Simulation summary

Task: estimate the ωB97M-V/SMD//B3LYP-D4 result for the second transition state in the aqueous cleavage of the Si-O bond of Si(OSiH3)2(SiH3)-OSiH3 (a cluster model of silicon's native oxide) by HF2⁻ (3 further explicit waters, etchant at 1 mol/L, associative path; at this point: Si-O breaks and H transfer).
Answer: Si-O Wiberg bond order (bond to the leaving group) 0.20, IAO-derived charge of the silicon center 1.52 e and IAO charge on the leaving O -0.91 e

Task: estimate the ωB97M-V/SMD//B3LYP-D4 result for the intermediate in the aqueous cleavage of the Si-O bond of Si(OH)3-OSiH3 (a cluster model of SiO2) by HF2⁻ (1 further explicit water, etchant at 1 mol/L, associative path; at this point: adduct).
Answer: Si-O Wiberg bond order (bond to the leaving group) 0.66, IAO-derived charge of the silicon center 1.91 e, IAO charge on the leaving O -1.03 e and Wiberg bond order (WBO) of the new silicon–fluorine bond 0.47

Task: estimate the ωB97M-V/SMD//B3LYP-D4 result for the second transition state in the aqueous cleavage of the Si-O bond of SiF3-OSi(OH)3 (a cluster model of SiO2) by acid hydrolysis with H3O⁺ (3 further explicit waters, etchant at 1 mol/L, associative path; at this point: 2 H transfers).
Answer: Si-O Wiberg bond order (bond to the leaving group) 0.68, IAO-derived charge of the silicon center 2.04 e and IAO charge on the leaving O -1.02 e

Task: estimate the ωB97M-V/SMD//B3LYP-D4 result for the first transition state in the aqueous cleavage of the Si-O bond of Si(OH)3-OAl(OH)3⁻ (a cluster model of a silicate of Al) by H3PO4 (3 further explicit waters, etchant at 1 mol/L, associative path; at this point: Si-O forms).
Answer: Si-O Wiberg bond order (bond to the leaving group) 0.79, IAO-derived charge of the silicon center 1.89 e, IAO charge on the leaving O -1.07 e and forming-bond Si–O Wiberg index 0.23

Q: What does ωB97M-V/SMD//B3LYP-D4 give for the fourth transition state in the aqueous cleavage of the Si-O bond of SiF3-OSi(OSiH3)3 (a cluster model of SiO2) by water (3 further explicit waters, in pure water, associative path; at this point: Si-O breaks)?
A: The Si-O Wiberg bond order (bond to the leaving group) is 0.24, the IAO-derived charge of the silicon center is 2.05 e and the IAO charge on the leaving O is -0.87 e.

Task: estimate the ωB97M-V/SMD//B3LYP-D4 result for the first intermediate in the cleavage of the Si–O bond of the SiO2 cluster model Si(OH)3-OSiH3 by H2F3⁻ in water (3 further explicit waters, etchant at 1 mol/L, associative path; at this point: adduct).
Answer: Si-O Wiberg bond order (bond to the leaving group) 0.68, IAO-derived charge of the silicon center 1.92 e, IAO charge on the leaving O -1.03 e and Wiberg bond order (WBO) of the new silicon–fluorine bond 0.50

Task: estimate the ωB97M-V/SMD//B3LYP-D4 result for the second transition state in the aqueous cleavage of the Si-O bond of SiF3-OPO(OH)2 (a cluster model of phosphosilicate glass) by F⁻ (3 further explicit waters, etchant at 1 mol/L, associative path; at this point: H transfer).
Answer: Si-O Wiberg bond order (bond to the leaving group) 0.62, IAO-derived charge of the silicon center 2.03 e and IAO charge on the leaving O -0.98 e

Q: What does ωB97M-V/SMD//B3LYP-D4 give for the second intermediate in the aqueous cleavage of the Si-O bond of Si(CH3)(OH)2-OH (a cluster model of a low-k organosilicate) by H3PO4 (3 further explicit waters, etchant at 1 mol/L, associative path; at this point: adduct)?
A: The Si-O Wiberg bond order (bond to the leaving group) is 0.33, the IAO-derived charge of the silicon center is 1.78 e and the IAO charge on the leaving O is -0.71 e.